DFT results

According to r2SCAN meta-GGA, phase Egg (AlSiO3(OH)) has a highest polar LO phonon frequency of 3045 cm^-1.
At the r²SCAN and r²SCAN+rVV10 level, Al1 La3 Mg1 Se7 [P6_3] shows a highest polar LO phonon frequency of 398 cm^-1.
At the r²SCAN and r²SCAN+rVV10 level, BaGa2GeSe6 [P1] shows a highest polar LO phonon frequency of 302 cm^-1.
According to r2SCAN meta-GGA, F1 O10 Rb2 Sc1 Si4 [I4/m] has a highest polar LO phonon frequency of 1181 cm^-1.
At the r²SCAN+U and HSE06 level, O9 Sr3 V2 Zr1 [C2] shows a highest polar LO phonon frequency of 843 cm^-1.
According to r²SCAN+U+rVV10 and HSE06, C1 Fe1 O5 [P1] has a highest polar LO phonon frequency of 1578 cm^-1.
According to r²SCAN+U and HSE06, Cr1 Ni1 O5 P1 [C2/c] has a highest polar LO phonon frequency of 1167 cm^-1.
According to PBEsol+U, β-chromium(III) phosphate [Cmcm] has a highest polar LO phonon frequency of 1174 cm^-1.
According to r2SCAN meta-GGA, Na6 S4 Zn1 [P6_3mc] has a highest polar LO phonon frequency of 327 cm^-1.
According to r2SCAN meta-GGA, NaCdAsO4 [Pnma] has a highest polar LO phonon frequency of 886 cm^-1.
According to r2SCAN meta-GGA, Li3CuO3 [P42/mnm] has a highest polar LO phonon frequency of 703 cm^-1.
At the r²SCAN and r²SCAN+rVV10 level, Ba2 Bi1 O1 Sb1 Sr2 [I4mm] shows a highest polar LO phonon frequency of 293 cm^-1.